Na2LiAlF6 (space group R3, no. 146) by r²SCAN+rVV10 → ε_s 5.0
NaLiZn2P2 (space group P63mc, no. 186) by r²SCAN+rVV10 → ε_s 12.8
scheelite-type KTcO4 by r2SCAN → ε_s 5.4
orthorhombic KSCN by r2SCAN → ε_s 5.6; vs experimental value: static permittivity 7.9 (298 K, at 2 MHz)
orthorhombic Sr2Si by r²SCAN+rVV10 → ε_s 24.3
CuBr (space group Fm-3m, no. 225) by r²SCAN+rVV10 → ε_s 38.3; vs experimental value: CuBr (γ, F-43m): static permittivity 7.9 (298 K)
sinhalite (MgAlBO4) by HSE06 → ε_s 7.9
K3Be4(P3O10)(PO4)2 (space group P21212) by r²SCAN+rVV10 → ε_s 6.4
CsTlO2 (space group R-3m) by r2SCAN → ε_s 16.4
YBiO2Se (space group I4mm, no. 107) by r2SCAN → ε_s 40.4
Tl2HgSiTe4 (space group I-42m) by r²SCAN+rVV10 → ε_s 27.3
KLiBe2F6 (space group I4) by r²SCAN+rVV10 → ε_s 4.0
SrAg2Br4 (space group I422) by r²SCAN+rVV10 → ε_s 9.6
Li2TlInO4 (space group I-4m2) by r2SCAN → ε_s 33.9
K2Dy3O(BO3)3 (space group Cm, no. 8) by r2SCAN → ε_s 12.8
FeTiS (space group F-43m, no. 216) by HSE06 → ε_s 32.0